Simulation summary

Calculations on monoclinic Ca2PbBr6 [C2/m] with r2SCAN+rVV10+SOC yield a calculated direct band gap of 3.296 eV.
Calculations on tetragonal Mn8Co [I4/mmm] with DFT (PBEsol) (remark: not the ground state; doubtful) yield an E_form of 0.00 eV per atom.
Calculations on a (10-10) film of Y3PtIn3Sn2 (about 13 Å thick (on the ordered crystal's own axes), with Si for the outermost Sn) with HSE06 hybrid DFT yield a DOS near E_F (about ±0.2 eV) of 0.278 states/eV per atom.
With DFT (PBEsol), we obtain for the (100) facet of tetragonal VWRu [P4/nmm] (t_film = 6.1 Å) a vacuum work function of 4.18 eV.
With DFT-LDA, we obtain for tetragonal Rb2ScAlF4Cl4 [I4/mmm] (remark: doubtful) an effective mass of electrons of 7.32 m₀.
With r2SCAN meta-GGA, we obtain for tetragonal PdPtGe [P4/nmm] an elastic stiffness coefficient c33 of 310.9 GPa, an elastic stiffness coefficient c44 of 22.99 GPa and a ν (Hill average) of 0.387.
Calculations on orthorhombic PdIrTe3 [Cmc21] with PET-OMat-S (machine-learned potential) yield a bulk modulus B of 96 GPa.
With DFT (PBEsol), we obtain for the (10-10) surface of LaPt2PdSi2 [P-3m1] (10.9 Å film) a surface energy per unit area of 1.81 J m-2.
With HISS, we obtain for a (101) surface slab of Ta3B2 (t ≈ 9 Å, outermost Ta atoms replaced with Hf) a calculated E_gap of 0.00 eV.
With HSE06 hybrid DFT, we obtain for the (101) facet of tetragonal Nb5Ga3 [I4/mcm] (t_film = 4.5 Å) a DOS near E_F (about ±0.2 eV) of 0.580 states/eV per atom.
Calculations on Ga substituting for Zn in ZnGeO3 [Pnma] (1 in 8) with DFT (PBEsol) (remark: doubtful) yield a substitutional energy of 0.60 eV.
With HSE06 hybrid DFT, we obtain for the (11-20) facet of hexagonal Ba3Ca [P-6m2] (t_film = 8.4 Å) (remark: doubtful: a label or description may not fit the structure that was computed) a vacuum work function of 2.35 eV.